Simulation summary

[r2SCAN+rVV10] SrSnO3 (001) on top of BaZnF4 (010): work of separation W_sep = 1.04 J m-2, minimum atom–atom distance between film and substrate = 2.41 angstrom, interface dipole (ID) = 0.11 eV
[r2SCAN+rVV10] Fd-3m TiW(111) [bcc (111)] on I-42d MgSiAs2(100): minimum atom–atom distance between film and substrate = 2.41 angstrom, interface dipole (ID) = -1.20 eV
[r2SCAN+rVV10 with HSE06 band edges] film of CuAlTe2 (110) on AgInSe2 (110) (remark: not checked against measurements): valence band discontinuity ΔEv (positive if higher in the film) = 0.48 eV, conduction band discontinuity ΔEc (positive if higher in the film) = 1.71 eV
[HSE06+SOC] junction between InAs0.1875P0.8125 and In0.375Ga0.625As, (001) orientation, at the in-plane lattice constant of InP: conduction band discontinuity ΔEc (positive if higher in the second layer) = -0.209 eV, valence band discontinuity ΔEv (positive if higher in the first layer) = -0.356 eV, computed bandgap of the first layer = 1.166 eV, computed bandgap of the second layer = 0.602 eV
[r2SCAN+rVV10] CoAl (110)/sinoite-type Si2N2O (110) stack: interfacial separation = 1.85 angstrom
[r2SCAN+rVV10] Ti2InN (0001) on top of BaBiO3 (001) (remark: this method failed a lab check: work of separation): work of separation W_sep = 0.96 J m-2
[r2SCAN+rVV10 with HSE06 band edges] film of Bi2Al4O9 (100) on Ge (110): valence band discontinuity ΔEv (positive if higher in the film) = -2.80 eV, conduction band discontinuity ΔEc (positive if higher in the film) = 0.39 eV
[r2SCAN with hybrid band edges] amorphous Ta0.6Al0.4O1.8N0.2 on GaN (remark: a learned potential made the glass): valence band offset (VBO, hole barrier) = 0.972 eV
[DFT-r2SCAN] amorphous Y0.8Ba0.2O1.4/4H-SiC insulator-semiconductor interface (remark: a learned potential made the glass): density of the dielectric = 4.859 g/cm^3, electronic contribution to the insulator's dielectric constant = 3.607
[r2SCAN+rVV10 with HSE06 band edges] monolayer MoSSe (S side down) on PtTe (remark: this method failed a lab check: a barrier's change between two contacts, against spectra): φBn = 0.572 eV, φBp = 1.375 eV
[r2SCAN+rVV10 with HSE06 band edges] HoRh (100) on top of Ag2SiS3 (001) (remark: this method failed a lab check: a barrier's change between two metals on one substrate; 4f levels left out): φBn = -0.07 eV, φBp = 2.58 eV
[r2SCAN+rVV10] film of InGaP2 (112) [zincblende (110)] on ZnSnP2 (110), lattice match 3 (remark: not checked against measurements): valence band discontinuity ΔEv (positive if higher in the film) = -0.05 eV, conduction band discontinuity ΔEc (positive if higher in the film) = 0.04 eV
[r2SCAN+rVV10] CaO2H2 (0001) on top of K2PdCl6 (111): work of separation W_sep = 0.36 J m-2, minimum atom–atom distance between film and substrate = 2.59 angstrom, interface dipole (ID) = -1.13 eV
[DFT-r2SCAN] BeHf on amorphous HfO2 (remark: a learned potential made the glass): Φm,vac (separated metal slab) = 3.734 eV, rigid work of separation = 3.830 J m-2
[r2SCAN+rVV10] Mo (110)/N-ended TaN (0001) (tungsten carbide type) stack: work of separation W_sep = 5.81 J m-2, interfacial work of adhesion (bounded above by 2γ of the metal) = 5.81 J m-2, θc = 44 degrees, interfacial separation = 1.49 angstrom
[r2SCAN+rVV10 with HSE06 band edges] Cu6Sn5 (001) on top of LuNiSb (110) (remark: this method failed a lab check: a barrier's change between two metals on one substrate): φBn = 0.37 eV, φBp = -0.02 eV
[r2SCAN+rVV10 with HSE06 band edges] NbAu2 (10-10) on top of MgTi2O5 (001) (remark: this method failed a lab check: a barrier's change between two metals on one substrate): φBn = 0.56 eV, φBp = 3.89 eV
[r2SCAN with HSE06 band edges] NiGa/CdSe (10-10) interface (remark: this method failed a lab check: a barrier's change between two contacts on one III–V crystal; this method failed a lab check: a barrier's change between two nitrides or other such compounds on Si or Ge): φBn = 0.14 eV, φBp = 1.28 eV
[r2SCAN+rVV10 with HSE06 band edges] film of SrBi2Ta2O9 (100) on MgGeP2 (001): valence band discontinuity ΔEv (positive if higher in the film) = -2.11 eV, conduction band discontinuity ΔEc (positive if higher in the film) = -0.46 eV
[r2SCAN with HSE06 band edges] ZrC/SiGe (110) interface (remark: this method failed its lab check): φBn = 0.66 eV, φBp = 0.37 eV
[r2SCAN+rVV10] Ni(001) on La2O3(0001) (A-type sesquioxide structure) (remark: this method failed a lab check: a work of adhesion's change between two substrates): work of separation W_sep = 1.52 J m-2, interfacial work of adhesion (bounded above by 2γ of the metal) = 1.52 J m-2, θc = 119 degrees
[DFT-r2SCAN] Er2Pt/Si (110) interface: interface energy E_int = 0.09 J m-2
[r2SCAN+rVV10 with HSE06 band edges] film of RbErS2 (10-14) on rhombohedral BaTiO3 (11-20) (remark: 4f levels left out): valence band discontinuity ΔEv (positive if higher in the film) = 2.20 eV, conduction band discontinuity ΔEc (positive if higher in the film) = 1.69 eV
[r2SCAN with HSE06 band edges] crystalline W3TiN4/amorphous ZrO2 (remark: a learned potential made the glass; doubtful): φBp = 4.193 eV